Calculated properties

With r2SCAN+D3(BJ), we obtain for WTi2S2Se4 (space group P3m1) (-3% biaxial strain in the (0001) plane) an energy relative to the unstrained cell of 27.29 meV/atom and a mean in-plane stress, positive in tension of -7.090 GPa.
With PET-MAD-S 1.6 (machine-learned potential), we obtain for ordered Ta0.25Nb0.75B (space group Pm-3m) (+1.6% uniaxial strain along [110], other dimensions held) an energy relative to the unstrained cell of 3.832 meV/atom and a uniaxial stress, positive in tension of 6.181 GPa.
Calculations on Ba2CuAg3O4 (space group C2/m) (-1.2% biaxial strain in the (001) plane) with CHGNet 0.3.0 (machine-learned potential) yield an energy relative to the unstrained cell of 0.859 meV/atom and a mean in-plane stress, positive in tension of -0.621 GPa.
With HISS, we obtain for β-tungsten oxide (W10O29) (+3.6% shear strain between [001] and [010]) (remark: doubtful: the cells may differ in a second way, such as a distortion that only some of them made, so their differences needn't come from the stated change) an energy relative to the unstrained cell of 3.260 meV/atom.
With r2SCAN, we obtain for Hg3Zn3S4Se2 (space group P3m1) (+0.75% uniaxial strain along [11-20]) an energy relative to the unstrained cell of 0.204 meV/atom and a uniaxial stress, positive in tension of 0.409 GPa.
With PBEsol, we obtain for Cd2Hg2ZnSe3S2 (space group Cm) (+2% biaxial strain in the (100) plane, other dimensions held) an energy relative to the unstrained cell of 7.467 meV/atom and a mean in-plane stress, positive in tension of 2.364 GPa.
Calculations on Fe7Co3PdNi3 (space group P4mm) (+5.4% shear strain between [001] and [100]) with SevenNet-0 (machine-learned potential) yield an energy relative to the unstrained cell of 7.191 meV/atom and a shear stress of 3.730 GPa.
Calculations on Cr2Ir (space group Fd-3m) (+0.5% biaxial strain in the (001) plane) with PET-OMAD-S (machine-learned potential) yield an energy relative to the unstrained cell of 0.755 meV/atom and a mean in-plane stress, positive in tension of 2.061 GPa.
Calculations on wurtzite-derived beryllium silicon nitride (-2.4% uniaxial strain along [010], other dimensions held) with r2SCAN yield an energy relative to the unstrained cell of 7.909 meV/atom and a uniaxial stress, positive in tension of -12.47 GPa.
Calculations on Ba2Nb5O9 (space group P4/mmm) (+2.25% biaxial strain in the (100) plane) with SevenNet-l3i5 (machine-learned potential) yield an energy relative to the unstrained cell of 14.37 meV/atom and a mean in-plane stress, positive in tension of 7.018 GPa.
With r2SCAN, we obtain for CdCN2 (cadmium carbodiimide) (space group R-3m) (-2.4% biaxial strain in the (0001) plane, other dimensions held) an energy relative to the unstrained cell of 10.06 meV/atom and a mean in-plane stress, positive in tension of -4.939 GPa.
Calculations on MgCdGe (space group F-43m) (+1.5% uniaxial strain along [111]) with PET-OMAD-S (machine-learned potential) yield an energy relative to the unstrained cell of 0.959 meV/atom and a uniaxial stress, positive in tension of 0.995 GPa.
Calculations on GeAsSe (space group Pnna) (+3% uniaxial strain along [100]) with rev-vdW-DF2 yield an energy relative to the unstrained cell of 3.048 meV/atom and a uniaxial stress, positive in tension of 1.332 GPa.
With PET-OMat-S (machine-learned potential), we obtain for Ba2BiBr (space group R-3m) (-3% biaxial strain in the (0001) plane, other dimensions held) an energy relative to the unstrained cell of 14.01 meV/atom and a mean in-plane stress, positive in tension of -1.766 GPa.
Calculations on Ba2HfTaO6 (space group P4/mmm) (-1% biaxial strain in the (110) plane) with MACE-MPA-0 (machine-learned potential) yield an energy relative to the unstrained cell of 2.861 meV/atom and a mean in-plane stress, positive in tension of -3.230 GPa.
Calculations on Ag7Al3 (space group C2/m) (+1.5% shear strain between [001] and [010]) with SevenNet-l3i5 (machine-learned potential) yield an energy relative to the unstrained cell of 0.208 meV/atom and a shear stress of 0.257 GPa.
Calculations on BiAlB2O6 (space group C2) (+1.12% shear strain between [100] and [010]) with PBEsol yield an energy relative to the unstrained cell of 0.175 meV/atom and a shear stress of 0.353 GPa.
Calculations on alpha-sodium monouranate (+1.5% shear strain between [100] and [010]) with PBEsol yield an energy relative to the unstrained cell of 0.272 meV/atom and a shear stress of 0.413 GPa.
Calculations on zinc-blende beryllium telluride (+6.75% shear strain between [110] and [001]) with r2SCAN+SOC yield an energy relative to the unstrained cell of 16.79 meV/atom and a shear stress of 3.518 GPa.
With PET-OMat-S (machine-learned potential), we obtain for Co2Ru4Ni6Cu3 (space group C2/m) (-2.25% uniaxial strain along [010]) an energy relative to the unstrained cell of 5.267 meV/atom and a uniaxial stress, positive in tension of -6.565 GPa.
Calculations on Co5Cu (space group P2/m) (+3% biaxial strain in the (010) plane, other dimensions held) with MEAM (force field) yield an energy relative to the unstrained cell of 22.64 meV/atom and a mean in-plane stress, positive in tension of 8.604 GPa.
With r2SCAN, we obtain for Pb3ZrTi2O9 (space group Pm) (+2.4% uniaxial strain along [001], other dimensions held) an energy relative to the unstrained cell of 4.078 meV/atom and a uniaxial stress, positive in tension of 2.968 GPa.
With r2SCAN, we obtain for Y2C3N6 (space group C2/m) (-2.4% biaxial strain in the (001) plane) an energy relative to the unstrained cell of 9.061 meV/atom and a mean in-plane stress, positive in tension of -4.575 GPa.
Calculations on ordered Sn0.4Ge0.6Se (space group Immm) (+3% biaxial strain in the (001) plane) with vdW-DF2 yield an energy relative to the unstrained cell of 12.74 meV/atom and a mean in-plane stress, positive in tension of 2.365 GPa.